DFT results

trigonal ordered Nb₃Te₀.₅S₀.₅ (P-3), superlattice with a 3 + 3 repeat
functional: OFR2
N(E) within ~0.4 eV of E_F: 0.568 states/eV per atom

A15 V₃Sn
functional: r2SCAN meta-GGA
N(E) within ~0.4 eV of E_F: 1.268 states/eV per atom

Co2Ni3Pt3Al4 (Pc), 2 + 2 superlattice
functional: DFT (PBEsol)
N(E) within ~0.4 eV of E_F: 0.736 states/eV per atom
spin polarization ratio near the Fermi energy: -25.32 %
largest local spin magnetic moment μ_spin: 1.154 Bohr magnetons

orthorhombic Cr1 Fe1 Ir1 Pt1 (Pmm2), superlattice with a 1 + 1 repeat
functional: DFT-LDA
remark: not the ground state
N(E) within ~0.4 eV of E_F: 1.499 states/eV per atom
spin polarization ratio near the Fermi energy: 4.07 %
largest local spin magnetic moment μ_spin: 2.787 Bohr magnetons

orthorhombic Rh1 Zr1 (Cmmm)
functional: DFT (PBEsol)
N(E) within ~0.4 eV of E_F: 0.887 states/eV per atom

hexagonal Ge2 Y1 (P6/mmm)
functional: r2SCAN meta-GGA
N(E) within ~0.4 eV of E_F: 0.446 states/eV per atom

monoclinic C3 Ta2 Ti2 (C2/m)
functional: MVS
N(E) within ~0.4 eV of E_F: 0.349 states/eV per atom

rhombohedral C3 Mo2 Nb2 (R-3m), superlattice with a 2 + 2 repeat
functional: DFT (PBEsol)
N(E) within ~0.4 eV of E_F: 0.457 states/eV per atom